We ran transition-state theory on optB88-vdW//r²SCAN+rVV10 on the reaction Ta(NMe2)5 → Ta(NMe2)4* + NMe2* (Ta(NMe2)5 = pentakis(dimethylamido)tantalum) at a full inhibitor layer of bis(dimethylamino)dimethylsilane (bound by SiMe2(NMe2)2 → SiC4H12N* + C2H6N*; 1.3 per nm²) on W (110), bare (A = 1.48 nm², P = 10 Pa) (remark: not checked against measurements; a product has no bond to the surface, and might desorb; the inhibitors move aside, over an unknown barrier; with estimated vibrations) and found that its log10 of the reverse rate constant in s⁻¹ at 250 °C is -6.2.
We ran dielectric-dependent range-separated hybrid r²SCAN on Ag on B's site in free-standing monolayer h-BN and found that its thermodynamically stable charge state with the Fermi level at mid-gap is 0.00 e, its upper end of the range of stable charges is 1 e and its lower end of the range of stable charges is -2 e.
When a Ga atom (neighbours O at 1.79, 1.83, 1.88 and 1.90 Å; nearest metal In at 2.91 Å) in amorphous In-Ga-Zn oxide (In:Ga:Zn = 1:2:1) (defect-free, quenched sample 3) is calculated with r²SCAN ΔSCF (remark: not checked against measurements; a learned potential made the glass), the Ga 2p core-level shift (CLS) from the mean Ga binding energy in the pristine film is -0.02 eV.
We ran DFT-HSE06 on ZrO2:K (6.25 cat%) in the monoclinic P21/c phase with compensating V_O on 4.69% of sites (unstressed, disorder represented by a single Zr30K2O61 quasirandom cell) (remark: not checked against measurements) and found that its theoretical E_gap (counting any defect levels) is 5.00 eV.
We ran optB88-vdW on rev-vdW-DF2 geometries on an ordered monolayer of the phosphonic acid C12H27O3P (R-PO(OH)2 → RPO3H* + H*, R = dodecyl, H* on a surface anion) on clean monoclinic HfO2(-111) (4.58 × 10¹⁴ molecules/cm², 2 per cell) (remark: not checked against measurements; a proton has passed between the heads, so the equation gives their average form) and found that its SAM formation energy per molecule vs the unfunctionalized surface and gas-phase precursor (negative if exothermic) is -4.05 eV.
We ran rev-vdW-DF2 on a 3-atom Ag cluster on Si(100)-(2×1), with one H on each dimer atom (unreacted with the surface) (remark: the same calculation in r2SCAN+rVV10 missed its lab check; the flat form isn't level) and found that its energy of the heaped or upright form less the flat-lying form is -0.08 eV.
When PF3(ads) on tetragonal MoSi2(112), Si termination (A = 1.24 nm²) is calculated with r²SCAN+rVV10//rev-vdW-DF2 (remark: not checked against measurements; the surface itself rearranges), the mean adsorption energy per adsorbate at 4.8 per nm² (negative values mean binding) is -0.60 eV.
We ran ωB97M-V//ωB97X-D3(BJ) on O loss from WOF⁺ to give WF⁺ in the gas phase (remark: not checked against measurements) and found that its reaction energy for dissociation at 0 K is 6.81 eV.
We ran r²SCAN on r²SCAN+rVV10 geometries on a surface In atom (bonded to 4 O; 1.1 Å below the surface's top heavy atom) of bare amorphous InGaZnO4 (remark: one small patch, and a learned potential made the glass) and found that its In Bader charge (ground state) is 1.81 e and its Bader charge on In in the core-hole state, including the charge of the hole is 2.25 e.
When interstitial H near the interface of HfO2/SiO2 on Si0.5Ge0.5(001) strained to Si (0.3 Å into the Si0.5Ge0.5 from interface 1, the upper (001) face of Si0.5Ge0.5 against SiO2, bonded to 1 Ge + 1 Si at charge +1, bonded to 1 Si at charge -1) is calculated with DFT-HSE06 (remark: one site in one model; this method missed its lab check), the (+1/-1) charge transition level above the VBM of Si0.5Ge0.5 is 0.32 eV, the CTL (+1/-1) depth below the Si0.5Ge0.5 CBM is 0.42 eV, the E_t − E_v (+1/-1), a-SiO2 is 4.81 eV, the separation between the amorphous SiO2 conduction-band edge and the +1/-1 trap level, E_C − E_t is 2.66 eV, the E_t − E_v (+1/-1), a-HfO2 is 4.03 eV and the separation between the amorphous HfO2 conduction-band edge and the +1/-1 trap level, E_C − E_t is 1.53 eV.
We ran ωB97M-V with measured sublimation enthalpies on the reaction Ru(CH2CHCHCH2)(PhEt)(g) + 13/2 HCHO(g) → Ru(s) + 6 C2H2(g) + 13/2 CO(g) + 17/2 H2(g) (PhEt: ethylbenzene) (remark: this method missed its lab check) and found that its heat of reaction at 298 K (ΔH) is 12.39 eV.
We ran rev-vdW-DF2 on the elementary step Al(CH3CH(CH2)CH3)Cl* → CH3CH(CH2)CH3* + AlCl* over CoAl(110) (Al/Co-terminated) (remark: this method puts whole depositions too far uphill) and found that its reaction energy relative to isolated adsorbed species, without coadsorbate interactions is -0.19 eV.
We ran DFT-HSE06 on interstitial H near the interface of monoclinic HfO2(001) on amorphous SiO2 (1.5 Å into the amorphous SiO2 from interface 1, bonded to 1 O at charge +1, bonded to 1 Si at charge -1) (remark: one site in one model; the H stays a proton, with its electrons on the stack's own atoms) and found that its M_tot (spin) for charge state 0 is 1 μ_B, its nearest-neighbor distance of the H atom, to O, charge state 0 is 0.962 Å, its partial charge of the hydrogen atom from intrinsic atomic orbitals, charge state 0 is 0.44 e and its Hirshfeld spin on the main spin-bearing atom, Hf, q = 0 is 0.33 μ_B.
When the [1-12] step on the (110) surface of Cu (space group Fm-3m, #225) (no reconstruction, monolayer-high, from the (11 9 -1) vicinal surface with 10.3 Å wide terraces) is calculated with r²SCAN+rVV10 on rescaled PBEsol geometries (remark: rough, as it depends on the slab's thickness; such dipoles came out smaller than the few measured ones), the electric dipole moment of one repeat length of step (positive for work function change ΔΦ < 0) is 0.003 D.
When zincblende GaN with 8.33% Lu cation substitution (unstressed, disorder represented by a single Ga44Lu4N48 quasirandom cell) is calculated with DFT-r2SCAN (remark: not checked against measurements), the energy referenced to the wurtzite polymorph is 23.7 meV per formula unit.
We ran r²SCAN-D4//ωB97X-D3(BJ) on gaseous Ni(allyl)2 (name: bis(allyl)nickel) (remark: not checked against measurements; the double hybrid and the other functionals disagree) and found that its ionization energy (adiabatic) is 7.29 eV.